Zn16TcSi15O48 (#1) / PBE0 / volume per atom: 14.0 Å^3/atom
LaPdPb intermetallic (#189) / DFT-r2SCAN / volume per atom: 25.0 Å^3/atom
LiNdO2 (P21/c) / DFT-HSE06 / volume per atom: 12.3 Å^3/atom
calcium palladium vanadium oxide Ca3PdV12O32 (#2) / DFT-HSE06 / volume per atom: 13.3 Å^3/atom
Pd7Sn4 (P3121) / DFT-r2SCAN / volume per atom: 17.4 Å^3/atom
scandium zirconium germanide Sc3ZrGe3 (#161) / DFT-r2SCAN / volume per atom: 20.0 Å^3/atom
Zr8Ga4CN3 (P-3m1) / DFT-r2SCAN / volume per atom: 16.3 Å^3/atom
terbium thorium nitride Tb3ThN4 (#65) / DFT-r2SCAN / volume per atom: 15.6 Å^3/atom
yttrium bismuth telluride YBi4Te7 (#164) / r2SCAN+rVV10 / volume per atom: 34.9 Å^3/atom
Pt3SnBi5 intermetallic (#157) / DFT-PBEsol / volume per atom: 25.1 Å^3/atom
Pd5Se (C2/m) / DFT-r2SCAN / volume per atom: 15.4 Å^3/atom
Na2CdSiO4 (#121) / DFT-r2SCAN / volume per atom: 13.5 Å^3/atom